First-principles data

1. Ni4Sn3Bi (Cm): PBEsol mean distance from the Bi site to its 6 nearest neighbours 2.644 Å
2. Bi4SnTe4 (C2/m): r2SCAN mean distance from the Bi site to its 6 nearest neighbours 3.184 Å